Calculated properties

## entrance-channel complex for gas-phase formation of CH3N(CH3)SiH2SiH2Cl from SiH3N(CH3)2 and SiHCl by insertion, spin singlet
ωB97X-D3(BJ) results
silicon–hydrogen distance for the bond that the reaction cleaves: 1.47 Å
Mayer bond order of the reaction's scissile Si–H bond: 0.97
internuclear distance R(Si–Si) of the bond created by the reaction: 3.18 Å
bond order (Mayer) of the Si-Si bond created by the reaction: 0.04
r(Si–H) for the bond made in the reaction: 3.31 Å
MBO(Si–H) for the bond formed during the reaction: 0.00

## gas-phase Rh(CH2CHCH2)(CO)2 + SiH4 → RhH(CH2CHCH2)(SiH3)(CO)2 oxidative addition transition state, singlet-state reaction
ωB97X-D3(BJ) results
Si-H distance (breaking bond): 1.64 Å
Mayer bond order for the Si-H bond being cleaved: 0.59
distance between the Rh and Si atoms of the bond being made: 2.52 Å
Mayer bond order of the developing rhodium–silicon bond: 0.49
distance between the Rh and H atoms of the bond being made: 1.73 Å
Mayer bond order of the developing rhodium–hydrogen bond: 0.38

## second transition state in the aqueous oxidation of the Si-H bond of SiH(SiH3)2-H (a cluster model of silicon) by H2O2, 6 further explicit waters, etchant at 1 mol/L, multistep oxidation; at this point: H-O forms, Si-H breaks, O-O breaks and H transfer
B3LYP-D4/C-PCM results
Si–H distance to the leaving group: 1.552 Å
imaginary frequency magnitude: 566 cm⁻¹

## first transition state in the aqueous cleavage of the Si-H bond of Si(SiH3)3-H (a cluster model of silicon) by HF, 4 further explicit waters, etchant at 1 mol/L, associative path; at this point: Si-F forms and 2 H transfers
B3LYP-D4/C-PCM results
remark: the vibrations don't confirm a saddle
Si–H distance to the leaving group: 1.491 Å
internuclear distance of the nascent Si–F bond: 1.988 Å
angle between the incoming and leaving groups at the reaction center: 84 degrees

## second intermediate in the aqueous oxidation of the Si-H bond of SiH(GeH3)(OH)-H (a cluster model of SiGe) by peracetic acid, 3 further explicit waters, etchant at 1 mol/L, multistep oxidation; at this point: adduct
B3LYP-D4/C-PCM results
Si–H distance to the leaving group: 1.478 Å

## second transition state in the aqueous cleavage of the Si-H bond of Si(CH3)3-H (a cluster model of hydrogen-rich SiC or SiCO) by F⁻, 3 further explicit waters, etchant at 1 mol/L, associative path; at this point: Si-H breaks
B3LYP-D4/C-PCM results
Si–H distance to the leaving group: 2.451 Å
imaginary frequency magnitude: 225 cm⁻¹

## second transition state in the aqueous cleavage of the Si-H bond of SiH(NH2)2-H (a cluster model of hydrogen-rich nitride or polysilazane) by F⁻, 3 further explicit waters, etchant at 1 mol/L, associative path; at this point: Si-F forms
B3LYP-D4/C-PCM results
Si–H distance to the leaving group: 1.489 Å
imaginary frequency magnitude: 133 cm⁻¹
internuclear distance of the nascent Si–F bond: 2.372 Å
angle between the incoming and leaving groups at the reaction center: 76 degrees

## gas-phase reaction SiHF3 + H2 → SiH2F2 + HF
ωB97X-D3(BJ) results
length of the newly formed Si–H bond in the first product: 1.47 Å
MBO(Si–H) for the new bond in the first product: 0.95
partial atomic charge (Hirshfeld) on Si in product 1: 0.53 e
new H–F bond length in the second product: 0.93 Å
MBO(H–F) for the new bond in the second product: 0.97

## first transition state in the aqueous cleavage of the Si-H bond of Si(OH)-H on an edge of a ten-atom cage cut from silicon and capped with H, as on a (100) face (a cluster model of silicon) by F⁻ with NH4⁺, 3 further explicit waters, etchant at 1 mol/L, its parts already together, associative path; at this point: Si-F forms
B3LYP-D4/C-PCM results
remark: the vibrations don't confirm a saddle
Si–H distance to the leaving group: 1.475 Å
internuclear distance of the nascent Si–F bond: 2.420 Å
angle between the incoming and leaving groups at the reaction center: 73 degrees

## intermediate in the aqueous oxidation of the Si-H bond of Si(SiH3)F2-H (a cluster model of silicon) by H2SO5, 3 further explicit waters, etchant at 1 mol/L, its parts already together, multistep oxidation; at this point: adduct
B3LYP-D4/C-PCM results
Si–H distance to the leaving group: 1.485 Å
Si–O distance to the incoming group: 1.915 Å
bond angle between the newly attached and departing groups: 79 degrees

## the second transition state in the aqueous cleavage of the Si-H bond of Si(SiH3)F2-H (a cluster model of silicon) by F⁻ with NH4⁺, 3 further explicit waters, etchant at 1 mol/L, its parts already together, associative path; at this point: Si-H breaks and 3 H transfers
B3LYP-D4/C-PCM results
Si–H distance to the leaving group: 1.643 Å
imaginary frequency magnitude: 616 cm⁻¹

## first transition state in the aqueous oxidation of the Si-H bond of Si(SiH3)2(OH)-H (a cluster model of silicon) by peracetic acid with HF, 3 further explicit waters, etchant at 1 mol/L, its parts already together, multistep oxidation; at this point: Si-O forms and H transfer
B3LYP-D4/C-PCM results
Si–H distance to the leaving group: 1.481 Å
imaginary frequency magnitude: 134 cm⁻¹
internuclear distance of the nascent Si–O bond: 2.086 Å
angle between the incoming and leaving groups at the reaction center: 78 degrees

## gas-phase reaction SiH2Cl2 + H2 → SiH3Cl + HCl
ωB97X-D3(BJ) results
length of the newly formed Si–H bond in the first product: 1.48 Å
MBO(Si–H) for the new bond in the first product: 0.95
partial atomic charge (Hirshfeld) on Si in product 1: 0.34 e
new H–Cl bond length in the second product: 1.28 Å
MBO(H–Cl) for the new bond in the second product: 0.99

## second transition state in the aqueous cleavage of the Si-H bond of SiH2(CH3)-H (a cluster model of hydrogen-rich SiC or SiCO) by OH⁻, 3 further explicit waters, etchant at 1 mol/L, associative path; at this point: Si-H breaks
B3LYP-D4/C-PCM results
Si–H distance to the leaving group: 2.523 Å
imaginary frequency magnitude: 163 cm⁻¹

## gas-phase reaction SiHCl2NH2 + NH3 → SiCl2(NH2)2 + H2
ωB97X-D3(BJ) results
bond length r(Si–H) (reactant 1, reacting bond): 1.47 Å
Si-H Mayer BO (reacting bond, reactant 1): 0.96
Hirshfeld stockholder charge of the first reactant's silicon atom: 0.39 e
length of the hydrogen–nitrogen bond that reacts in the second reactant: 1.01 Å
Mayer's bond order for the reacting hydrogen-nitrogen bond in the second-listed reactant: 1.00